Calculated properties

hydroxylated wurtzite ZnO(0001), with 5.6 bridging OH per nm², surface Zn atom (bonded to H and 3 O; 1.0 Å below the adsorbate-free surface's top heavy atom) beside reacted SiH4 (split into SiH3 (on O) and H (on Zn)), coverage 0.92 per nm² by r²SCAN on r²SCAN+rVV10 geometries (remark: the slab has an unscreened polarization field; other products may be lower) => ground-state Bader charge of Zn 1.06 e, Bader charge of Zn with the core hole (hole charge included) 1.65 e